DFT results

- RbCs3Te2 (P-4m2): r2SCAN+D3(BJ) lowest q = 0 optical phonon frequency ν_opt (minus sign if imaginary) 36.67 1/cm, average high-frequency dielectric constant 3.302, directionally averaged long-wavelength refractive index 1.817, birefringence (n_e − n_o) 0.001
- In2YCsBr6 (R3): HISS (remark: without LO-TO splitting) ω_max(Γ) 183 1/cm
- Hg2Cd3Se5 (I-4m2): DFT-PBEsol (remark: without LO-TO splitting) ω_max(Γ) 188 1/cm
- W4STe7 (P3m1): DFT-HSE06 (remark: doubtful) calculated bandgap 0.40 eV
- Zn6SeTe5 (P-4m2): DFT-HSE06 calculated bandgap 2.20 eV
- LiHfPtTl (F-43m): MACE-MPA-0 (machine-learned potential) (remark: without LO-TO splitting) ω_max(Γ) 386 1/cm
- CoLaGe (P4/nmm): DFT-PBEsol (remark: doubtful: it relaxed to a cell whose proportions differ from the given one's by over 8%) mean density of states in a window of roughly ±0.4 eV centred on E_F 0.775 states/eV per atom, spin polarization near E_F 12.30 %, maximum site-projected spin moment 0.437 Bohr magnetons
- Ba2AuInO4 (P4/mmm): DFT-HSE06 calculated bandgap 2.80 eV
- Ti4Zr4SiGe3 (I4mm): HISS calculated bandgap 0.00 eV
- YCu4Ga2 (I4/mmm): DFT-PBEsol mean density of states in a window of roughly ±0.2 eV centred on E_F 0.338 states/eV per atom, VRH shear modulus G 49.99 GPa, modulus of elasticity (Hill average) 131.8 GPa, single-crystal elastic constant C11 209.0 GPa, single-crystal elastic constant C12 92.16 GPa, single-crystal elastic constant C13 62.49 GPa
- cesium dibromoiodate(I) (R-3m): MS1 mean atomic volume 43.6 Å^3/atom
- Al3PBiSb (P3m1): r2SCAN+D4 mean atomic volume 26.9 Å^3/atom